Computed values

When the gas-phase dissociation Hf(vinyl)Cl3 → HfCl3 + C2H3 is calculated with r2SCAN-D4//ωB97X-D3(BJ) (remark: not checked against measurements), the BDE at 0 K is 3.53 eV.

When CO$_{2}$(a) → CO(a) + O(a) on NiAl(110)-Al/Ni is calculated with rev-vdW-DF2, the breaking O-C bond distance at the TS is 1.78 Å, the TS imaginary mode frequency with a frozen slab (absolute value) is 335 1/cm, the net Bader charge of the adsorbate at the transition state is -1.35 e and the ΔZPE‡ (forward) is -0.04 eV.

We ran r2SCAN on O$_{\mathrm{i}}$–H$_{\mathrm{i}}$ in indium gallium zinc oxide (InGaZnO$_{4}$) (space group No. 10) (-1 charge state, Ga and Zn arranged in ordered rows) (remark: such values missed their lab check, which had only other elements) and found that its mean initial-state Zn 2p binding energy shift of 2 atoms at 2.1 Å from the defect centre, relative to the pristine crystal is -0.57 eV, its initial-state chemical shift of the gallium 2p binding energy for one atom 2.1 Å from the centre of the defect, referenced to the perfect lattice is -0.70 eV and its mean initial-state In 3d binding energy shift of 3 atoms at 3.0 Å from the defect centre, relative to the pristine crystal is -0.11 eV.

We ran transition-state theory on ωB97M-V//r2SCAN+rVV10 on the reaction MoO2Br2 → MoO2Br* + Br* on amorphous TiO$_{2}$ with 4.1×10¹⁴ OH/cm² (surface cell area 1.46 nm², p = 10 Pa) (remark: r2SCAN+rVV10 missed its lab check on sticking probabilities; one patch of a glass that a learned potential made; the product can fall back, so it assumes a further step that takes 1 s; the saddle may be that of another motion; with estimated vibrations) and found that its log10 of the net rate per site in s⁻¹ at 150 °C, for this reaction in the absence of competing ones is -0.6, its log10 of the net rate per site in s⁻¹ at 250 °C, for this reaction in the absence of competing ones is -2.6, its log10 of the net rate per site in s⁻¹ at 350 °C, for this reaction in the absence of competing ones is -4.5 and its log10 of the net rate per site in s⁻¹ at 450 °C, for this reaction in the absence of competing ones is -5.9.